Q: What does MS2 give for hexagonal TiN (P63/mmc) (remark: doubtful: it includes the strain energy of another functional's geometry)?
A: The energy relative to the WC-type phase is -107.5 meV atom⁻¹.

Task: estimate the WC result for hexagonal WC (P63/mmc) (remark: doubtful: it includes the strain energy of another functional's geometry).
Answer: energy relative to the WC-type phase 205.3 meV atom⁻¹

Q: What does DFT (LDA) give for hexagonal MoC (P63/mmc) (remark: doubtful: it includes the strain energy of another functional's geometry)?
A: The energy relative to the WC-type phase is 247.9 meV atom⁻¹.